Calculated properties

* AlCoGe [P4/nmm], silicon replacing germanium, 1/8 substitution: r²SCAN density of states within about 0.4 eV of the Fermi energy 0.359 states/eV per atom, electron spin polarization in an energy window around EF 19.70 %, net spin magnetisation per cell 4.458 Bohr magnetons, maximum atom-resolved spin moment 0.670 Bohr magnetons
* Zn₈S₃Se₄Te [P3m1], indium replacing zinc (site 2 of 8), 1/24 substitution: r2SCAN+D3(BJ)-ATM substitution energy 1.85 eV